Simulation summary

| Compound | Symmetry | System | Theory | Remark | Result | measured |
|---|---|---|---|---|---|---|
| trigonal Cd6Te5Se | P31m, #157 | - | DFT-r2SCAN | - | hole effective mass (harmonic mean over directions) 0.250 m0; Γ-point frequency of the computational cell's topmost phonon branch 171.4 cm^-1; mixing energy relative to CdSe and CdTe in the P63mc structure 4.893 meV/atom | - |
| orthorhombic LaYRhPd | Amm2, #38 | at the lattice parameters of LaYRhNi | AM05 | - | calculated band gap 0.00 eV | - |
| L10 PtPd | P4/mmm | - | DFT (LDA) | - | mean density of states in a window of roughly ±0.4 eV centred on E_F 1.204 states/eV per atom | - |
| rhombohedral Ga7P2As5 | R3m, #160 | - | PET-OMAD-S (machine-learned potential) | - | mean atomic volume 21.9 A^3/atom | - |
| tetragonal ZrAu4 | I4/m, #87 | - | r²SCAN+rVV10 | - | mean atomic volume 17.8 A^3/atom | - |
| Ca2ScRuO6 | Fm-3m | - | MACE-MPA-0 (machine-learned potential) | not the ground state | heat of formation -2.52 eV/atom | - |
| orthorhombic SnPb2SiO8 | Cmmm, #65 | - | PET-OMAD-S (machine-learned potential) | without LO-TO splitting | highest phonon wavenumber at q = 0 (without LO–TO splitting) 712 cm^-1 | - |
| tetragonal FeRh3Al2 | P4/mmm, #123 | +3% axial strain along [100] at fixed cross-section | HISS | - | net spin moment 0.70 μB per atom | - |
| orthorhombic Sc3Hf2AlRh6 | Immm, #71 | -3.6% biaxial (010) strain at constant perpendicular cell length | DFT-PBEsol | - | lowest optical phonon frequency at Γ (imaginary shown as negative) 99.35 cm^-1 | - |
| trigonal CsYSe2 | P-3m1, #164 | - | DFT-PBEsol | - | effective mass of electrons 0.46 m0 | - |
| triclinic Si5Ge3 | P1, #1 | - | GFN1-xTB (tight binding) | - | mean density of states in a window of roughly ±0.2 eV centred on E_F 0.107 states/eV per atom | - |
| tetragonal PoGa2S4 | I4/m, #87 | - | optB88-vdW | - | C33 95.48 GPa; C44 18.45 GPa; Γ-point frequency of the computational cell's topmost phonon branch 379.5 cm^-1; Poisson's ratio ν_H in the Hill approximation 0.192; longitudinal acoustic velocity (polycrystalline average) 3.459 km/s; isotropic aggregate V_S 2.136 km/s | - |
| spinel Ge3N4 | - | - | DFT-PBEsol | - | lowest optical phonon frequency at Γ (imaginary shown as negative) 149.0 cm^-1 | - |
| SrPdAuSiGe | C2 | - | vdW-DF | - | mean density of states in a window of roughly ±0.4 eV centred on E_F 0.437 states/eV per atom | - |
| HfZrO4 | Cmmm | at 6 GPa | DFT-PBEsol | - | calculated band gap 3.71 eV | - |
| cubic TiAgCu2 | Fm-3m, #225 | - | DFT-PBEsol | - | mean density of states in a window of roughly ±0.2 eV centred on E_F 0.743 states/eV per atom; mean carrier speed at the Fermi energy 3.450 10⁵ m/s; Hill-averaged shear modulus G_H 45.98 GPa; Hill Young's modulus E_H 125.2 GPa; free-carrier plasma energy averaged over all directions 4.230 eV; orientationally averaged ρλ figure of merit 10.79 10⁻¹⁶ Ω m² | - |
| tetragonal Sc4Nb4Sn3Ge | I4mm, #107 | - | DFT-PBEsol | - | mean atomic volume 20.4 A^3/atom | - |
| B2 MgO | - | - | HSE06+BSE | - | refractive index at 589 nm including excitonic effects 1.962 | MgO (periclase, Fm-3m): refractive index 1.73 (single crystal, visible) |
| MgPb3Sn2Se6 | P3m1 | - | DFT-r2SCAN | doubtful: the gap is so narrow that the bands may be inverted | hole effective mass (harmonic mean over directions) 0.132 m0 | - |
| trigonal BaTiNb2O8 | P-3m1, #164 | uniaxial strain ε = -1.5% along [11-20] | DFT-r2SCAN | - | mean atomic volume 16.9 A^3/atom | - |
| tetragonal HfGeN2O | I4mm, #107 | - | DFT-PBEsol | - | mean atomic volume 15.2 A^3/atom | - |
| rhombohedral YAuS2 | R-3m, #166 | - | DFT-HSE06 | - | calculated band gap 2.88 eV | - |
| tetragonal Cu2IrGa | P4/mmm, #123 | - | RPA@r²SCAN | - | heat of formation -0.23 eV/atom | - |
| Ga5Al2NAs6 | R3m | - | TM | doubtful: it includes the strain energy of another functional's geometry | heat of formation -0.22 eV/atom | - |